Computed values

Y3CuAl5 (space group P-62m), (10-10) surface, 12.0 Å film by r²SCAN+D3(BJ)-ATM -> E_surf 1.51 J m-2
SrOsO3 (space group C2/m), (001) surface, 12.3 Å film by HSE06 -> computed minimum direct band gap 0.667 eV
AlBrH6O4 (space group C2/c), sulfur dopant on a bromine site, 1-in-4 replacement by r2SCAN -> substitution energy E_sub 2.88 eV
(100) N5Sc4Y surface (space group I4/m), 10.8-Å-thick slab by LDA (remark: doubtful: it includes the strain energy of another functional's geometry) -> E_surf 1.89 J m-2
Cs2ZrO3 (space group Cmcm), neutral O vacancy (6-fold site), 36-atom cell, from the pure elements by HSE06 (remark: doubtful: it includes the strain energy of another functional's geometry) -> formation enthalpy 6.25 eV
Al2PAs (space group I-42d) by HSE06 -> lattice parameter along the a axis 5.578 Å, c-axis length 11.15 Å, theoretical density 3.061 g/cm3, avg. NN distance r_NN 2.397 Å, shortest nearest-neighbor distance 2.378 Å
Pt5Se8Te2 (space group P3m1), iodine dopant on a selenium site (site 2 of 8), 1-in-32 replacement by optB88-vdW -> density of states within about 0.4 eV of the Fermi energy 0.360 states/eV per atom
(001) LaPb surface (space group I41/amd), 16.6-Å-thick slab by LDA -> density of states within about 0.2 eV of the Fermi energy 0.841 states/eV per atom